First-principles data

compound	space group	system	method	remark	result
Pr₂CuSb₄	P4̄m2	-	r2SCAN+rVV10	-	heat of formation -0.88 eV per atom
CoPtO₄	Fdd2	-	DFT (r2SCAN)	-	net magnetization 0.17 μB per atom
LuZnGe	P63/mmc	-	DFT (r2SCAN)	-	mean atomic volume 19.0 Å^3/atom
Mn5RuO8	C2/m	double counting: fixed, kelvin: 600	PBEsol+DMFT at 600 K with a fixed double counting	-	magnetic-ion PDOS normalized to the total DOS at the poorer DMFT gap edge (0 when the gap is absent or determined by a wide band) 0.0 %
Zn3Si2S7	P1	-	DFT (r2SCAN)	-	computed band gap E_g 3.28 eV
Mg3V2O6	C2/m	-	r2SCAN+rVV10	-	computed band gap E_g 0.56 eV
CePd₂As₂	I4/mmm	-	DFT (r2SCAN)	-	calculated density 8.67 g cm⁻³; signed distance to the hull of all other phases (positive above) 25 meV atom⁻¹; energy of cohesion 4.52 eV per atom; density of states at the Fermi energy 0.37 per eV per atom
Pb₈BeMn₈O₁₁(BO₃)₇	P1	-	r2SCAN+U	-	mean atomic volume 12.4 Å^3/atom
CsFe₂O₃Cl	P6₃22	-	DFT-PBE	-	maximum magnetic moment on an individual atom 3.05 μB; net magnetization 0.00 T; E(lowest non-FM order) − E(FM) -646 meV per magnetic atom
NaErP₂S₆	P1̄	-	HSE06, on r2SCAN's cells	4f levels left out	rate of change of the HSE06 band gap with pressure -17.8 meV per GPa; volume deformation potential a_V of the HSE06 bandgap 0.52 eV
Li₂DyPb	Fm3̄m	-	DFT (r2SCAN)	-	mean atomic volume 20.1 Å^3/atom
Cu5Fe3S6Cl2	I-43m	-	DFT (r2SCAN)	-	heat of formation -0.57 eV per atom
beta-K₂Te₂	P6₃/mmc	-	DD-r2SCANH with spin-orbit coupling	-	DD-r2SCANH minimum direct gap minus fundamental gap 0.00 eV
CuZn₂AlSe₄	P4̄2c	-	r2SCAN+rVV10	-	heat of formation -0.78 eV per atom
ZrVF₆	Fm3̄m	-	r2SCAN+U	-	maximum magnetic moment on an individual atom 2.26 μB; net magnetization 0.00 T; E(lowest non-FM order) − E(FM) -4 meV per magnetic atom
MnFeF₆	P2₁/c	-	r2SCAN+U	the magnetic order is undecided	maximum magnetic moment on an individual atom 4.09 μB; net magnetization 0.46 T; E(lowest non-FM order) − E(FM) -52 meV per magnetic atom
LaInBr₄	I4₁/amd	-	PBEsol, harmonic	-	lowest Γ-point optical phonon frequency (PBEsol, negative if imaginary) 41 cm⁻¹; highest Γ-point phonon frequency without LO-TO splitting (PBEsol) 150 cm⁻¹; min ω_ph(q) over cell-doubling q (PBEsol, < 0 if imaginary) 27 cm⁻¹; PBEsol minimum phonon frequency ω_min (negative if imaginary, otherwise set to 0) 0 cm⁻¹; maximum phonon frequency (PBEsol) 162 cm⁻¹; mean vibrational frequency calculated with the PBEsol functional 87 cm⁻¹
chalcopyrite CaGeN₂	-	-	DFT (r2SCAN)	-	modulus of elasticity in shear 54.7 GPa; E-modulus 143 GPa
P₂S₂I₄	C2/m	-	r2SCAN+D4	-	mean atomic volume 39.5 Å^3/atom
Cs2AuSb	Cmcm	-	DFT-PBE	-	calculated density 5.50 g cm⁻³; energy of cohesion 2.31 eV per atom
Nb₂Te₂ICl₅	P2	-	hybrid DFT (HSE06)	-	computed lowest direct bandgap 1.76 eV
Gd2WO6	P2/c	-	DFT (r2SCAN)	-	net magnetization 0.00 μB per atom
NdTiN₂	R3̄m	-	DFT-PBE	-	modulus of elasticity in shear 118.6 GPa; E-modulus 295 GPa
cubic Laves phase CeOs₂	-	(111) face	DFT (r2SCAN)	-	workfunction 2.74 eV